zirconium nitride (Zr3N) [P63/mmc], (10-11) face / DFT (r2SCAN) / E_surf 1.86 J m-2
Mg-Mn-Ga compound Mg2MnGa3 [Cmcm], (001) face / DFT (r2SCAN) / E_surf 0.97 J m-2
silver tin arsenide (AgSn2As3) [Cc], (010) face / RPBE / E_surf 0.34 J m-2
C14 YMg2 [P63/mmc], (11-22) surface / DFT (r2SCAN) / E_surf 0.98 J m-2
TbPt2Cu3 [P6/mmm], (11-20) surface / DFT (r2SCAN) / E_surf 1.66 J m-2
silver tin telluride (Ag3SnTe3) [R-3], (2-1-13) face / DFT (r2SCAN) / E_surf 0.19 J m-2
Y16Mo15O44(AsO4) [P-1], (10-1) face / r2SCAN+U / E_surf 1.51 J m-2
(10-11)-oriented AlSiCN surface [P3m1] / DFT-PBEsol (remark: may be polar) / E_surf 3.14 J m-2
(011)-oriented NaTeF5 surface [Pnma] / r2SCAN+rVV10 / E_surf 0.26 J m-2
vanadium germanide (V5Ge3) [I4/mcm], (101) face / DFT (r2SCAN) / E_surf 1.79 J m-2
Ni-Cu compound NiCu3 [Pm-3m], (100) face, no spin / DFT (r2SCAN) / E_surf 1.99 J m-2
(10-10)-oriented CaCu5-type YCu5 surface / DFT (r2SCAN) / E_surf 1.49 J m-2
Sc-Mg compound ScMg2 [Cmcm], (041) face / DFT (r2SCAN) / E_surf 1.00 J m-2
(211)-oriented antiperovskite Sr3PbO surface [Pm-3m] / DFT (r2SCAN) / E_surf 0.76 J m-2
tungsten iron boride (W15FeB16) [C2], (20-1) face / DFT (r2SCAN) / E_surf 3.25 J m-2
KCuZrS3 [Cmcm], (130) surface / DFT (r2SCAN) / E_surf 0.41 J m-2
Ag2AlBS4 [I-4], (102) surface / DFT (r2SCAN) / E_surf 0.48 J m-2
Ba6Mg7F26 [Immm], (001) surface / DFT (r2SCAN) / E_surf 0.69 J m-2
K3ScSb2 [Ibam], (110) surface / r2SCAN+rVV10 / E_surf 0.36 J m-2
calcium aluminum arsenide (Ca3Al2As4) [C2/c], (001) face / DFT (r2SCAN) / E_surf 0.70 J m-2
barium strontium lutetium oxide (Ba11Sr4LuO16) [I4/mmm], (100) face / DFT (r2SCAN) / E_surf 0.38 J m-2
Hf-Zr-Ir compound HfZrIr [Pnma], (001) face / DFT (r2SCAN) / E_surf 1.90 J m-2
dolomite-type BaTi(BO3)2 [R-3], (10-17) surface / DFT (r2SCAN) / E_surf 0.68 J m-2
HfTc2Sb [Fm-3m], (110) surface / r2SCAN+rVV10 / E_surf 2.31 J m-2